Calculated properties

1. ZnO (wurtzite), Na content 25% and In content 25% of cation sites, zero stress, one Zn₂₄Na₁₂In₁₂O₄₈ special quasirandom structure (SQS), single-domain: HSE06 (remark: the same calculation in r2SCAN+rVV10 missed its lab check; functionals disagree widely) d33,f of a substrate-clamped film along the c axis 18.31 pm/V
2. amorphous In-Ga-Zn oxide (In:Ga:Zn = 2:3:1), O atom (bonded to 3 In and 1 Ga; 3.12 Å from the defect) at an O vacancy holding one H (charge -1; as H on metal; the missing O was bonded to 1 In, 1 Ga and 1 Zn; nearest metals In at 1.8 Å, Zn at 2.1 Å, Ga at 2.3 Å, In at 3.2 Å and In at 3.3 Å): HSE06 on r2SCAN geometries (remark: such values missed their lab check; a learned potential made the glass; it may ionize in a larger cell; metals trap two of the electrons, and in HSE06 such forms are almost never as stable as charge +1; includes a lasting rearrangement of the glass) ¹⁷O quadrupolar coupling constant C_Q 2.78 MHz
3. single Mo adatom on 3% biaxially tensile-strained Ti(0001): transition-state theory on r2SCAN+rVV10 with PBEsol's prefactor (remark: not checked against measurements; the search for paths was incomplete; functionals disagree on its spin; only a scale, as the barrier is under 3 kT) Γ_hop per path in the easiest direction at 250 °C 1.8e+11 s⁻¹, Γ_hop per path in the easiest direction at 400 °C 3.1e+11 s⁻¹
4. monoclinic ZrO₂ [No. 14], nitrogen–aluminum complex (N_O–Al_Zr), charge -1, spin 1/2, on the O site with 3 Zr at a mean 2.09 Å, about C1 symmetry, nucleus: Al with 5 O at 1.86 to 2.10 Å and 1 N at 2.00 Å, part of the defect, 2.0 Å from the atom with the most spin: DD-PBE0 on HSE06 geometries (remark: this charge is never the stable one; the isotropic part lacks core polarization) isotropic component of the aluminum-27 hyperfine interaction -32.6 MHz, ²⁷Al anisotropic hyperfine constant b (A∥ = a + 2b) 0.62 MHz
5. ion-pair process e⁻ + SnCl₃(O₂CH)(g) → SnCl₃⁻(g) + O₂CH⁺(g, rearranged) + e⁻: CCSD(T)//ωB97X-D3(BJ) (remark: not checked against measurements) 0 K thermochemical threshold energy 7.13 eV
6. HBr on clean anatase TiO₂(001), molecularly adsorbed at 0.78 per nm²: r2SCAN+rVV10 (remark: the real surface's reconstruction is left out; the surface is metastable, as it has a lower form; at best metastable, as a reacted form is lower in r2SCAN+rVV10; a bond of the surface opens) Q_Bader(adsorbate), net 0.07 e, adsorption-induced change in vacuum level, ΔE_vac -0.04 eV
7. amorphous In2O3, In atom (bonded to 6 O; 3.51 Å from the defect) at an O vacancy (charge +2; the missing O was bonded to 4 In; nearest metals In at 2.1 Å, In at 2.3 Å, In at 2.6 Å, In at 2.7 Å and In at 3.3 Å): LAK on r2SCAN geometries (remark: such values missed their lab check, which had only other elements; a learned potential made the glass) ¹¹⁵In NMR quadrupolar coupling parameter C_Q 146 MHz
8. the gas-phase protolysis GeH2(OCH3)2 + CH3OH → GeH(OCH3)3 + H2: ωB97X-D3(BJ) Ge-O bond length in the first product (bond formed by the reaction) 1.77 Å, MBO of the newly formed Ge–O bond in product 1 1.06, Ge Hirshfeld charge (first product) 0.57 e, distance between the two newly bonded H atoms in the second product 0.76 Å, Mayer bond order (MBO) of the H–H bond formed in the second product 1.00
9. the aqueous cleavage of the Ge-N bond of GeF3-NHGe(OH)3 (a cluster model of the oxidised surface of a nitride of Ge) by F⁻, 3 further explicit waters, etchant at 1 mol/L, associative path: PBE0-D3(BJ)/SMD//B3LYP-D4 (remark: this method missed its lab check; the change with temperature is unreliable) common logarithm of the transition-state theory (TST) rate per bond per second in 1 molar etchant at 80 °C 5.9
10. clean MgO(100) surface, Cl atom (in Cl3Si; bonded to Si; Cl-Si 2.11 Å) of the adsorbed product of the step Si2Cl6 → SiCl3* + SiCl3* (SiCl3 = trichlorosilyl), adsorption density 0.71 nm⁻²: HSE06 ΔSCF on r2SCAN+rVV10 geometries (remark: not checked against measurements; the product may have lower forms) ΔBE(Cl 2p3/2) vs. Cl bonded to Si in Si₂Cl₆(g) -3.49 eV
11. indium zinc oxide (amorphous, 2 In per 1 Zn), Zn atom (bonded to 4 O; 2.73 Å from the defect) at interstitial H (charge -1; as H on metal; nearest metals Zn at 1.6 Å, Zn at 2.2 Å, Zn at 2.7 Å, In at 2.8 Å and Zn at 3.0 Å): r2SCAN (remark: not checked against measurements; a learned potential made the glass; usually not the lowest form at this charge; includes a lasting rearrangement of the glass; without the cell's charged background, about 0.2 eV higher per unit of positive charge; with the core hole its sign may differ) initial-state Zn 1s core-level binding energy shift relative to the Zn average in the defect-free film -0.05 eV, initial-state Zn 1s core-level binding energy shift relative to the same atom in the defect-free structure 0.03 eV
12. SiH₄* → SiH₃* + H* step on Si-terminated t-MoSi₂(112) at a CO precoverage of 9.7 nm⁻², lateral cell area: 1.24 nm²: optB88-vdW//rev-vdW-DF2 (remark: the same calculation in rev-vdW-DF2 missed its lab check on clean surfaces' barriers; the surface itself rearranges; an adsorbed state may be short-lived; the layer has a lower arrangement that the search missed; may include a further rebuilding of the surface; the top lies below the separated reactants or products) activation barrier relative to the adsorbed reactant 1.08 eV
13. BN, recoiling B atom, h-BN structure, bonded to 3 N, 192-atom cell, 0 K, r2SCAN+rVV10 lattice parameters, PKA direction [1 -0.49 -0.51 -0.02] in four-index notation, 31° off-bond, 0.1 Å impact parameter on the B atom 2.5 Å ahead: r2SCAN molecular dynamics (remark: not checked against measurements) stored energy E_stored of the relaxed displacement damage from a primary knock-on atom of 67.5 eV 14.57 eV, stored energy E_stored of the relaxed displacement damage from a primary knock-on atom of 74 eV 10.13 eV
14. Si-I, nickel–sulfur complex (Niᵢ–S_Si), charge 0, atom: S with 1 Ni at 2.17 Å and 3 Si at 2.22 to 2.37 Å, part of the defect: r2SCAN ΔSCF (remark: such values missed their lab check, which had only other elements; one k-point can split like atoms by about 0.3 eV; less sure, as charge may have moved towards the hole) S 2p XPS chemical shift vs. S on the Si site (q = 0) -0.18 eV, S 2p XPS shift due to final-state effects (referenced to sulfur substituting for silicon in the 0 charge state) 0.16 eV
15. oxygen interstitial (O_i) in the vicinity of the Al₂O₃–4H-SiC(0001) interface, 0.4 Å into the amorphous Al2O3 from interface 2, the C face, (000-1), of 4H-SiC against Al2O3, bonded to 1 C + 2 Si at charge +2, bonded to 1 Al + 1 C at charge -2: r2SCAN (remark: one site in one model; one charge is only metastable; the same calculation in HSE06 missed its lab check) trap energy E_T − E_V for the +1/0 transition, with E_V of 4H-SiC -0.68 eV
16. bare, unpassivated (001) surface of the C54 polymorph of TiSi₂, reacted MoOCl4 (split into Cl2Mo (on Si and Ti), O (on Si and Ti) and 2 × Cl (on Ti)), adsorption density 0.64 nm⁻²: r2SCAN on r2SCAN+rVV10 geometries (remark: the thin slab distorts; the surface is metastable, as it has a lower form; other products may be lower) work function of the adsorbate-covered surface 4.67 eV
17. adsorbate-free Pt(111), reaction H2O → OH* + H* (dissociative adsorption), lateral cell area of 1.07 nm²: transition-state theory on rev-vdW-DF2//r2SCAN+rVV10 (remark: r2SCAN+rVV10 missed its lab check on barriers; its electronic state is in doubt) log₁₀ of the first-order rate constant for reaction from the adsorbed state, in s⁻¹, at 300 °C 5.0, log₁₀ of the first-order rate constant for reaction from the adsorbed state, in s⁻¹, at 400 °C 6.0
18. five-coordinate site of ScF₃(100), ligand transfer F* + BBr3 → Br* + BFBr2, which hands Br to a top Sc atom (originally bonded to 5 F), A = 1.62 nm² per surface cell: RPBE//r2SCAN+rVV10 (remark: not checked against measurements) reactant adsorption energy before reaction (negative means binding) -0.16 eV, reaction energy from the separated reactants to the separated products -0.33 eV, reaction energy before product desorption, relative to the separated reactants -0.67 eV, product desorption energy 0.33 eV
19. the reaction Co(CH2CHCH2)(CO)3* → Co(CH2CHCH2)(CO)2* + CO* on Co/Si-terminated CoSi(100) precovered with 6.4 Cl per nm², 1.56 nm² cell: harmonic transition-state theory on RPBE//rev-vdW-DF2 (remark: the surface itself rearranges; the layer rearranges into a higher form than its reference, and a lower one may exist; the barrier may be too high, as the path starts above the reactants' lowest state; the saddle has no imaginary mode on a rigid slab; may be too fast, as any rise to the separated fragments isn't counted; the reactant is unbound in this method, so this means little) decadic logarithm of the forward rate coefficient in s⁻¹ at 200 °C 4.0, decadic logarithm of the forward rate coefficient in s⁻¹ at 300 °C 5.6, decadic logarithm of the forward rate coefficient in s⁻¹ at 400 °C 6.7
20. pristine wurtzite ZnO(101̄0), surface Zn atom (bonded to 3 O, and to 2 O of the adsorbate; level with the adsorbate-free surface's top heavy atom) beside reacted acetylacetone (enol) (split into C5H7O2 (on Zn) and H (on O)), adsorption density 0.75 nm⁻²: HSE06 ΔSCF on r2SCAN+rVV10 geometries (remark: other products may be lower) Zn 2p3/2 relative binding energy (substrate line set to zero) 0.38 eV
21. reaction Ti(N(CH3)2)2Cl2* → Ti(N(CH3)2)Cl2* + N(CH3)2* on Al-terminated Al3Ti(110) precovered with 7.1 CH3 per nm², lateral cell area: 1.4 nm²: rev-vdW-DF2 (remark: this method missed its lab check on clean surfaces' barriers; an adsorbed state may be short-lived; the layer has a lower arrangement that the search missed; the layer rearranges into a higher form than its reference, and a lower one may exist; the search may have missed a lower arrangement of the layer; the layer is metastable; only an estimate, as no saddle converged) activation barrier relative to the adsorbed reactant 3.04 eV
22. clean GaAs(111)A-2×2, reaction Zn(C2H5)2(g) → ZnC2H5* + C2H5* (dissociative adsorption; ZnC2H5 goes to the As atom and C2H5 to the Ga atom) at two bonded surface atoms (bare Ga and bare As), 1.66 nm² cell: RPBE//r2SCAN+rVV10 (remark: not checked against measurements) reactant adsorption energy (negative if bound) 0.35 eV, reaction energy from separated reactants to product -0.55 eV
23. amorphous SiO₂ with a surface OH density of 4.1 nm⁻², band of the antisymmetric deformation of CH3 bonded to N (mixed with the antisymmetric deformation of CH3 bonded to C; scissor of CH2 bonded to C and N; 5 modes per cell) at the reacting site before the step O-H* + (O)2Hf(NEtMe)2* → (O)3Hf(NEtMe)* + HNEtMe (earlier: Hf(NEtMe)4 binds at O-H and loses NEtMe as HNEtMe, then the grafted group loses NEtMe as HNEtMe to another O-H), A_cell = 1.5 nm²: PBEsol (remark: not checked against measurements; one small patch, and a learned potential made the glass) integrated IR absorption intensity per cell, polarised along the surface normal 11 km/mol
24. dissociation of adsorbed CH₃CCH₂N(CH₃)CH₃ into adsorbed N(CH₃)₂ and CH₃CCH₂ on the Al-terminated Ni₂Al₃(101̄1) surface: harmonic transition-state theory on RPBE//rev-vdW-DF2 decadic logarithm of the forward rate coefficient in s⁻¹ at 200 °C 8.4, decadic logarithm of the forward rate coefficient in s⁻¹ at 300 °C 9.6, decadic logarithm of the forward rate coefficient in s⁻¹ at 400 °C 10.4, common logarithm of the rate constant of the back reaction in s⁻¹ per site, at 300 °C and unit coverages 1.9